With r²SCAN+U+rVV10, we obtain for Cl4 Fe1 Sn1 (space group P2_1/c) a formation energy of -1.15 eV atom⁻¹.

With r2SCAN, we obtain for Y2ScIn2 (space group P4/mbm) a formation energy of -0.53 eV atom⁻¹.

With r2SCAN, we obtain for Sr3NiGa10 (space group Pmmm) a formation energy of -0.48 eV atom⁻¹.

With r2SCAN, we obtain for K2PtPu3O12 (space group P1) a formation energy of -2.22 eV atom⁻¹.

With r2SCAN, we obtain for La5Cu2Au3Al15 (space group I4mm) a formation energy of -0.64 eV atom⁻¹.

With r²SCAN+rVV10, we obtain for KCuHgBr4 (space group P21/m) a formation energy of -0.87 eV atom⁻¹.

Calculations on Pd1 Rh1 Sn2 (space group Pmc2_1) with r2SCAN yield a formation energy of -0.51 eV atom⁻¹.

With r2SCAN, we obtain for Nb6Mo5Cr (space group Immm) a formation energy of -0.07 eV atom⁻¹.

With r2SCAN, we obtain for Co4 In1 Sc1 (space group F-43m) a formation energy of -0.18 eV atom⁻¹.

Calculations on Ca1 N1 Pt1 (space group P4_2/mmc) with r2SCAN yield a formation energy of -0.84 eV atom⁻¹.

Calculations on Mg1 O1 Sr3 (space group Pm-3m) with r²SCAN+rVV10 yield a formation energy of -1.18 eV atom⁻¹.

Calculations on Na4 O8 Rh3 Sc1 (space group R-3m) with r2SCAN yield a formation energy of -1.78 eV atom⁻¹.

With r²SCAN+rVV10, we obtain for BaSe3 (space group C2/m) a formation energy of -1.19 eV atom⁻¹.

With r2SCAN, we obtain for FeRh6Pd (space group P4/mmm) a formation energy of -0.01 eV atom⁻¹.

With r²SCAN+rVV10, we obtain for Sb1 Se3 Tl2 (space group C2/m) a formation energy of -0.36 eV atom⁻¹.

Calculations on CaBi15Ti12O48 (space group P1) with r2SCAN yield a formation energy of -2.33 eV atom⁻¹.

Calculations on Ce1 Zn11 (space group I4_1/amd) with r2SCAN yield a formation energy of -0.25 eV atom⁻¹.

Calculations on Co1 Mg1 Rh1 Zr1 (space group F-43m) with r2SCAN yield a formation energy of -0.46 eV atom⁻¹.

With r2SCAN, we obtain for Ag3 Ga1 (space group P-6m2) a formation energy of 0.01 eV atom⁻¹.

Calculations on Ca3 Cu3 Ge1 (space group C2/m) with r2SCAN yield a formation energy of -0.25 eV atom⁻¹.

Calculations on Ho2 Pb3 S12 Sn3 (space group Pmc2_1) with r2SCAN yield a formation energy of -1.02 eV atom⁻¹.

Calculations on Ca2 Pd3 Sb2 (space group C2/m) with r2SCAN yield a formation energy of -0.82 eV atom⁻¹.

Calculations on Al2 Ba1 Ge1 S6 (space group P1) with r2SCAN yield a formation energy of -1.33 eV atom⁻¹.

Calculations on Rh5 Sn3 (space group Cmmm) with r2SCAN yield a formation energy of -0.40 eV atom⁻¹.

With r2SCAN, we obtain for Ag2 Ba1 F8 (space group I-4) a formation energy of -2.06 eV atom⁻¹.

Calculations on As1 N1 O1 U2 (space group P3m1) with r2SCAN yield a formation energy of -2.13 eV atom⁻¹.

Calculations on SrIn2Ge (space group P4/mmm) with r2SCAN yield a formation energy of -0.30 eV atom⁻¹.

With r2SCAN, we obtain for Cu3 Ga2 Hf2 Ni1 (space group P3m1) a formation energy of -0.40 eV atom⁻¹.

With r2SCAN, we obtain for Ir1 La1 O5 (space group P-1) a formation energy of -1.65 eV atom⁻¹.

With r2SCAN, we obtain for Hf4AuGa3 (space group Pmm2) a formation energy of -0.54 eV atom⁻¹.

With r2SCAN, we obtain for Cu1 In1 Ni4 Se8 (space group F-43m) a formation energy of -0.36 eV atom⁻¹.

With r2SCAN, we obtain for N3 Y4 (space group Pm-3m) a formation energy of -1.58 eV atom⁻¹.